First-principles data

* crystal of silicon grown at 900 °C with zinc impurities at a density of 10^20.62 cm⁻³: our DFT code (r2SCAN) log10 of the holes per cm³ 18.86, supersaturation 0.863 eV
* Mo3Be (Pm-3n): r2SCAN computed band gap 0.00 eV
* HF with trifluoroacetic acid, 240 °C, 5000 Pa: our DFT code (PBE-D3) (remark: the pressure is the additive's, beside 1,000 Pa of HF) helper's saddle energy on nitride -0.63 eV, helper's share of the nitride's rate 0.89, helper's saddle energy on oxide 0.02 eV, log10 of the nitride's etch rate in nm/min 0.37, log10 of the selectivity for nitride 4.01
* half-Heusler LuPdSb (F-43m): r2SCAN magnetic moment 0.00 μB/atom
* Ag3Au/Au(111) surface at 10000 Pa and 400 °C: our DFT code (PBE) lowest exchange energy with the second layer -0.26 eV, barrier of O + H 0.62 eV, barrier of OH + H 0.47 eV, log10 of the cleaning time in seconds 0.05
* homoepitaxial Rh(100) film grown at 440 K and 0.05 ML/s: VASP (PBE) terrace barrier 0.800 eV, descent barrier 1.03 eV, log10 of the islands per cm² 12.93, seed left bare at 1 ML 30.0 %, atoms swapped into the seed 0.0 %
* Si: silicon with 1 N and 2 Si added, structure d5971b: r2SCAN energy from the start -0.31 eV
* system of composition GeF2I2: r2SCAN-D4 lattice energy 58.9 kJ/mol, molar volume 89.7 cm³/mol
* CAN-SiO2 (445 K, 3 bar), 100% SF6: our DFT code (rVV10) barrier through the crystal 0.849 RT
* ZnAl2Se4 (Fd-3m): r2SCAN+rVV10 computed band gap 2.08 eV [observed: ZnAl2Se4 (I-4): band gap = 3.5 eV (single crystal, 298 K)]
* AlGe2NaO6 (P2_1, no. 4): r2SCAN formation energy -2.21 eV/atom
* Ba-doped Ga23In13N36 layer with a thickness of 30 nm: VASP (HSE06 on PBE+U geometries) level above the valence edge 1.027 eV, barrier to electron capture 0.112 eV, log10 of the SRH lifetime -8.61 s, internal quantum efficiency at 1000 A/cm² 11.4 %
* GeO2 with 10^15.5 aluminum dopant atoms per cubic centimetre, synthesized at 1000 °C with the anion share set to 1: our DFT code (r2SCAN) (remark: an upper limit) log10 of the compensating charge per cm³ 12
* GeRuSc(0001) surface (P-62m, no. 189): r2SCAN surface energy 2.00 J/m2
* O2SSc2 (P-3m1, no. 164): r2SCAN+rVV10 density 3.81 g/cm³, cohesive energy 6.83 eV/atom
* ZnTe with 10^20 arsenic dopant atoms per cubic centimetre, synthesized at 650 °C with the anion share set to 0.2: VASP (PBEsol) log10 of the holes per cm³ 20.00, acceptor level 0.0447 eV, log10 of the compensating charge per cm³ 13.98, supersaturation -0.0401 eV